Simulation summary

crystal; system; functional; result
diamond cubic elemental silicon; H_i–V_Si complex, charge 0, Cs symmetry; HSE06 at r2SCAN's lattice; length of the H–Si bond at the defect center in a supercell of 64 lattice sites with single-k-point sampling 1.493 Å
4H-carborundum; H_i–V_C complex, 4H polytype, charge 0, Cs symmetry; RPBE at r2SCAN's lattice; minimum H-Si bond distance at the defect in the 96-site cell with one k-point 1.610 Å